DFT results

orthorhombic Mg2CdZnTe4 in Amm2
functional: r2SCAN+rVV10
hole mass (harmonic mean over directions): 0.383 m_e

Zn6Se5S in P31m
functional: optB86b-vdW+U
hole mass (harmonic mean over directions): 0.351 m_e

BaSrBiInS5 in Cmc21
functional: r²SCAN
hole mass (harmonic mean over directions): 0.807 m_e
highest zone-centre vibration of the computed cell: 352.2 cm⁻¹
energy of mixing from Ba2BiInS5 and Sr2BiInS5 in the Cmc21 structure: 1.061 meV/atom

tetragonal BeCd4Te5 in I-4
functional: PBEsol
hole mass (harmonic mean over directions): 0.198 m_e

CsKAg2ZrS4 in P2
functional: r²SCAN
remark: doubtful
hole mass (harmonic mean over directions): 0.829 m_e

trigonal InAl3SbAs3 in P3m1
functional: LDA
hole mass (harmonic mean over directions): 0.183 m_e

monoclinic BiSbS2Te in Cm
functional: GAM
hole mass (harmonic mean over directions): 0.464 m_e

triclinic Na2CdSnSe3S in P1
functional: r2SCAN+D3(BJ)
hole mass (harmonic mean over directions): 0.619 m_e